Calculations on Y₄Lu₄C₃N in C2/m, no. 12 with GGA-PBEsol yield a ΔEf of -0.58 eV per atom.
Calculations on C15 YbIr₂ with SevenNet-l3i5 (machine-learned potential) yield a ΔEf of -0.61 eV per atom.
Calculations on Sr2Zn6In in P-3m1 with r²SCAN yield a ΔEf of -0.24 eV per atom.
With HSE06+D3(BJ), we obtain for HfTiVSe₆ in Cm, no. 8 (remark: doubtful: it includes the strain energy of another functional's geometry) a ΔEf of -1.18 eV per atom.
With HSE, we obtain for Ti₅Ge in Cmmm, no. 65 (remark: doubtful: it includes the strain energy of another functional's geometry) a ΔEf of -0.27 eV per atom.
With HSE, we obtain for MnSn in P6/mmm, no. 191 (remark: doubtful: it includes the strain energy of another functional's geometry) a ΔEf of 0.15 eV per atom.
Calculations on Pd₅SnTe₂ in I4/mmm, no. 139 with r2SCAN+D3(BJ)-ATM+SOC yield a ΔEf of -0.45 eV per atom.
Calculations on AlIn₄GaP₄As₂ in Cm, no. 8 with r²SCAN yield a ΔEf of -0.42 eV per atom.
With GGA-PBEsol, we obtain for ordered Zn₀.₇₅Hg₀.₂₅S₀.₂₅Se₀.₂₅Te₀.₅ in Fmm2, no. 42 a ΔEf of -0.42 eV per atom.
With r²SCAN, we obtain for InBi3SSeTe4 in Cm (remark: doubtful: it includes the strain energy of another functional's geometry) a ΔEf of -0.32 eV per atom.
Calculations on Pb4CdS5 in Immm with vdW-DF2 (remark: doubtful: it includes the strain energy of another functional's geometry) yield a ΔEf of -0.67 eV per atom.
Calculations on PtPd2Te6 in R-3 with DFT-LDA (remark: doubtful: it includes the strain energy of another functional's geometry) yield a ΔEf of -0.32 eV per atom.